{"compound": "scandium cobalt silicide ScCo2Si3", "space_group": "C2/m, No. 12", "method": "r²SCAN", "interband ε_2 at 3 eV": 15, "interband ε_2 at 5 eV": 11}
{"compound": "Ti4SiAsN2", "space_group": "P-6m2, No. 187", "method": "r²SCAN", "interband ε_2 at 0.5 eV": 61, "interband ε_2 at 0.75 eV": 45, "interband ε_2 at 1 eV": 37, "interband ε_2 at 1.25 eV": 35, "interband ε_2 at 1.5 eV": 24, "interband ε_2 at 2 eV": 28}
{"compound": "Ca-Ag-Ga compound Ca2AgGa7", "space_group": "P4mm, No. 99", "method": "r²SCAN", "interband ε_2 at 0.5 eV": 20, "interband ε_2 at 0.75 eV": 25, "interband ε_2 at 1 eV": 19, "interband ε_2 at 1.25 eV": 20, "interband ε_2 at 1.5 eV": 26, "interband ε_2 at 2 eV": 29}
{"compound": "Mg-Pt-In compound Mg8Pt2In", "space_group": "C2/m, No. 12", "method": "r²SCAN", "interband ε_2 at 3 eV": 4.9, "interband ε_2 at 5 eV": 2.7}
{"compound": "nickel zinc arsenide Ni7ZnAs2", "space_group": "I4/mmm, No. 139", "method": "r²SCAN", "interband ε_2 at 0.5 eV": 74, "interband ε_2 at 0.75 eV": 52, "interband ε_2 at 1 eV": 49, "interband ε_2 at 1.25 eV": 33, "interband ε_2 at 1.5 eV": 26, "interband ε_2 at 2 eV": 18}
{"compound": "Pd-In-Bi compound PdInBi", "space_group": "F-43m, No. 216", "method": "r²SCAN", "interband ε_2 at 3 eV": 9.7, "interband ε_2 at 5 eV": 8.2}
{"compound": "Hf-Zr-Ti compound HfZr5Ti2", "space_group": "Immm, No. 71", "method": "r²SCAN", "interband ε_2 at 0.5 eV": 93, "interband ε_2 at 0.75 eV": 65, "interband ε_2 at 1 eV": 46, "interband ε_2 at 1.25 eV": 37, "interband ε_2 at 1.5 eV": 33, "interband ε_2 at 2 eV": 24}
{"compound": "rhodium zinc germanide RhZnGe", "space_group": "I4/mmm, No. 139", "method": "r²SCAN", "interband ε_2 at 3 eV": 15, "interband ε_2 at 5 eV": 11}